DFT results

Crystal, Space group, Case, Theory, Remark, Result, observed
Kr, Pm-3n, -, HSE06+D3, -, density 2.406 g/cm³; mean distance to the nearest neighbour 3.981 Å; lattice constant a 7.735 Å; mean distance from the Kr site to its first shell of neighbours 4.456 Å, "Kr (solid, Fm-3m): density 3000 kg/m³ (solid at low temperature)"
Nb3TaB4, "Cm, No. 8", -, hybrid DFT (HSE06), -, calculated band gap 0.0 eV, -
Ga4P2AsSb, P3m1, -2% uniaxial strain along [1-100], GFN1-xTB (tight binding), -, lowest optical phonon at the zone centre (negative if imaginary) 29.68 cm⁻¹, -
NbSe, P63/mmc, on the lattice of NbS, rMS-RPBEl, -, calculated band gap 0.0 eV, -
Pd6TaSb, "P4/mmm, No. 123", -, PET-OMAD-S (machine-learned potential), -, lowest optical phonon at the zone centre (negative if imaginary) 76.93 cm⁻¹, -
GaV5, "Cmmm, No. 65", -, DFT-LDA, -, formation energy -0.1 eV per atom, -
CdCu2SiSSe3, "Cm, No. 8", +1.6% axial strain in the [100] direction, r2SCAN+rVV10, -, calculated band gap 0.9 eV, -
Zn3MgSe2Te2, "P3m1, No. 156", (0001)-plane biaxial strain: -2.4%, vdW-DF2, -, volume 29 Å³ per atom, -
V2BiLaO8, "I-4m2, No. 119", -, hybrid DFT (HSE06), -, calculated band gap 4.4 eV, -
Li3N (lithium nitride), "Pm-3m, No. 221", +2% axial strain in the [001] direction, PET-MAD-S 1.6 (machine-learned potential), -, "energy relative to the unstrained cell 1.962 meV/atom; uniaxial stress, positive in tension 2.110 GPa", -
Rh2BaSb2, "I4/mmm, No. 139", -, TM, -, density of states within about 0.2 eV of the Fermi level 0.703 states/eV per atom, -
PtSrAs, "P-6m2, No. 187", -, PET-MAD-S 1.6 (machine-learned potential), -, volume 24 Å³ per atom, -
Sn4NiCu, "R-3m, No. 166", -, DFT (r2SCAN), -, lowest optical phonon at the zone centre (negative if imaginary) 67.62 cm⁻¹, -
La2YRh3C6, C2, -, DFT (PBEsol), doubtful: it relaxed to a cell whose proportions differ from the given one's by over 8%, longitudinal speed of sound in a polycrystal 5.816 km/s; transverse speed of sound in a polycrystal 3.120 km/s; elastic Debye temperature 429.7 K, -
AlCd2CuSe4, "I-42m, No. 121", -, DFT (PBEsol), without LO-TO splitting, highest zone-center phonon 337 cm⁻¹, -
GaK2F5, "P4/mmm, No. 123", in the unit cell of K2AlF5, r2SCANh, -, calculated band gap 8.1 eV, -
MgTi2O4, Fd-3m, +1% biaxial strain in the (110) plane, PET-OMat-S (machine-learned potential), -, lowest optical phonon at the zone centre (negative if imaginary) 146.3 cm⁻¹, -
InScSe2O6F2, "Pm, No. 6", -, DFT (PBEsol), -, lowest optical phonon at the zone centre (negative if imaginary) 60.28 cm⁻¹; mean electronic relative permittivity 3.445; long-wavelength refractive index (mean over directions) 1.856, -
YSeO3F, "P2_1/m, No. 11", -, DFT (PBEsol), -, lowest optical phonon at the zone centre (negative if imaginary) 49.62 cm⁻¹; mean electronic relative permittivity 3.035; long-wavelength refractive index (mean over directions) 1.742, -
FeMn5, "P-62m, No. 189", -, DFT (PBEsol), without LO-TO splitting, highest zone-center phonon 299 cm⁻¹, -
Ga2TiHf, "P4/mmm, No. 123", -, r2SCAN-L, -, density of states within about 0.2 eV of the Fermi level 0.617 states/eV per atom; mean Fermi velocity 5.121 10⁵ m/s, -
BiZnAgO4, "I-4, No. 82", -, DFT (r2SCAN), -, density of states within about 0.2 eV of the Fermi level 0.298 states/eV per atom, -
ZnCdSeTe, "I2_12_12_1, No. 24", under an applied pressure of 8 GPa, DFT (PBEsol), without LO-TO splitting, highest zone-center phonon 255 cm⁻¹, -
SnCaF6, "P312, No. 149", under an applied pressure of 16 GPa, DD-RSH-CAM, -, calculated band gap 12.5 eV, -